clean GaN(10-10) surface, ordered monolayer of the alcohol C8H18O (R-OH → RO* + H*, R = octyl, H* on a surface anion) | rev-vdW-DF2 (remark: this kind of calculation missed its lab check) | packing density with the lowest energy per molecule among 2.43, 3.04 and 4.06 3.04 molecules/nm²
clean Pt(111) single-crystal surface, ordered monolayer of the alcohol C18H38O (R-OH → RO* + ½ H2, R = octadecyl) | BEEF-vdW on rev-vdW-DF2 geometries (remark: this kind of calculation missed its lab check) | packing density with the lowest energy per molecule among 3.75, 4.28 and 5 3.75 molecules/nm²
bare NiAl(110), ordered monolayer of the carboxylic acid C9H18O2 (R-COOH → RCOO* + ½ H2, R = octyl) | r2SCAN+rVV10 on rev-vdW-DF2 geometries (remark: this kind of calculation missed its lab check) | more stable of the coverages 3.46 and 4.33 by energy per molecule 4.33 molecules/nm²
clean AlN(10-10) surface, ordered monolayer of the amine C8H19N (R-NH2 → RNH2*, R = octyl) | rev-vdW-DF2 (remark: this kind of calculation missed its lab check; at one density or more, protons moved, so the layer isn't quite the equation's product) | packing density with the lowest energy per molecule among 2.59, 3.24 and 4.32 2.59 molecules/nm²
bare tetragonal SrTiO3(001), TiO2-ended, ordered monolayer of the carboxylic acid C13H26O2 (R-COOH → RCOO* + H*, R = dodecyl, H* on a surface anion) | optB88-vdW on rev-vdW-DF2 geometries (remark: this kind of calculation missed its lab check) | more stable of the coverages 3.3 and 4.95 by energy per molecule 3.30 molecules/nm²
clean Re(0001) single-crystal surface, ordered monolayer of the carboxylic acid C19H38O2 (R-COOH → RCOO* + ½ H2, R = octadecyl) | optB88-vdW on rev-vdW-DF2 geometries (remark: this kind of calculation missed its lab check) | packing density with the lowest energy per molecule among 3.81, 4.36 and 5.08 4.36 molecules/nm²
bare monoclinic ZrO2(-111), ordered monolayer of the carboxylic acid C12H25NO2 (R-COOH → RCOO* + H*, R = 11-aminoundecyl, H* on a surface anion) | rev-vdW-DF2 (remark: this kind of calculation missed its lab check) | more stable of the coverages 2.25 and 4.51 by energy per molecule 2.25 molecules/nm²
bare Ru(0001), ordered monolayer of C6H6O (R-OH → RO* + ½ H2, R = phenyl) | optB88-vdW on rev-vdW-DF2 geometries (remark: this kind of calculation missed its lab check; at one density or more, a ring has leant over, and binds through its carbons) | packing density with the lowest energy per molecule among 3.17, 3.97 and 4.54 3.97 molecules/nm²
uncoated rutile-phase SnO$_{2}$(110), ordered monolayer of the phosphonic acid C10H6F17O3P (R-PO(OH)2 → RPO3H* + H*, R = 1H,1H,2H,2H-perfluorodecyl, H* on a surface anion) | BEEF-vdW on rev-vdW-DF2 geometries (remark: this kind of calculation missed its lab check; sensitive to the slab's thickness; at one density or more, a proton has passed between the heads, so the equation gives their average form; at one density or more, protons moved, so the layer isn't quite the equation's product) | packing density with the lowest energy per molecule among 1.86, 2.33 and 3.11 2.33 molecules/nm²
pristine (001) facet of monoclinic-phase HfO$_{2}$, ordered monolayer of the phosphonic acid C11H23O3P (R-PO(OH)2 → RPO3H* + H*, R = undec-10-enyl, H* on a surface anion) | optB88-vdW on rev-vdW-DF2 geometries (remark: this kind of calculation missed its lab check; at one density or more, includes a rearrangement of the surface; at one density or more, protons moved, so the layer isn't quite the equation's product) | more stable of the coverages 2.53 and 3.79 by energy per molecule 2.53 molecules/nm²
uncoated rutile-phase TiO$_{2}$(110), ordered monolayer of the carboxylic acid C12H22O2 (R-COOH → RCOO* + H*, R = undec-10-enyl, H* on a surface anion) | r2SCAN+rVV10 on rev-vdW-DF2 geometries (remark: this kind of calculation missed its lab check; sensitive to the slab's thickness; at one density or more, not every molecule is bonded to the surface; at one density or more, protons moved, so the layer isn't quite the equation's product) | packing density with the lowest energy per molecule among 2.61, 3.49 and 5.23 2.61 molecules/nm²
bare (1-102) surface of α-Al$_{2}$O$_{3}$, ordered monolayer of the amine C18H39N (R-NH2 → RNH2*, R = octadecyl) | optB88-vdW on rev-vdW-DF2 geometries (remark: this kind of calculation missed its lab check) | more stable of the coverages 2.74 and 4.11 by energy per molecule 4.11 molecules/nm²